First-principles data

With SCAN, we obtain for wurtsalt ZnZrN2 in P3m1 a theoretical density of 6.26 g cm⁻³.
With DFT-r2SCAN, we obtain for an Al₁₂Th(100) slab in I4/mmm, No. 139 an E_surf of 1.01 J m-2.
Calculations on ordered Mg₀.₂₅Cd₀.₂₅Zn₀.₅Te in I4̄, No. 82 with r2SCAN+rVV10 yield a cell volume per atom of 31.1 Å^3/atom.
Calculations on Ba2CaTeO6 in Fm-3m with r2SCAN+rVV10 yield a cell volume per atom of 14.7 Å^3/atom.
Calculations on Mg3TeO6 in R-3 with r2SCAN+rVV10 yield a theoretical density of 4.53 g cm⁻³ and a cohesion energy of 4.90 eV/atom. Experimentally, it has a density of 4.47 g/cm³ (rhombohedral Mg3TeO6 type, X-ray density).
With DFT-r2SCAN, we obtain for InMn₂Pd₄Sn in R3̄m, No. 166 a theoretical density of 9.82 g cm⁻³, a formation energy ΔEcp relative to the most competing phases of -4 meV atom⁻¹, a cohesion energy of 4.11 eV/atom and a DOS at the Fermi level of 0.37 per eV per atom.
With DFT-r2SCAN, we obtain for a Ni₃SiTi₂(101̄2) slab in P6₃/mmc, No. 194 a work function of 3.77 eV.
With DFT-HSE06, we obtain for O₇Sn₂Sr₃ in I4/mmm, No. 139 a calculated direct band gap of 4.38 eV.
With DFT-r2SCAN, we obtain for an AlFe₃Tb₂(0001) slab in R3̄m, No. 166 a DFT-r2SCAN COOH adsorption energy of -2.75 eV, a DFT-r2SCAN HCOO adsorption energy of -3.91 eV and a r2SCAN adsorption energy difference (COOH minus HCOO) of 1.161 eV.
With DFT-r2SCAN, we obtain for the (20-1) surface of Y2IrGe2 in C2/m a work function of 2.83 eV.
With DFT-r2SCAN, we obtain for a B₂MoNi(001) slab in Pnma, No. 62 (spin-unpolarized) a work function of 4.95 eV.
With DFT-r2SCAN, we obtain for GdPtZn₂ in Cmcm, No. 63 a largest atomic magnetic moment of 7.08 Bohr magnetons, a μ_0M_s of 1.16 T, an abs(P(EF)) of 14 % and an energy by which FM order is favored over the best competing order of 5 meV per magnetic atom.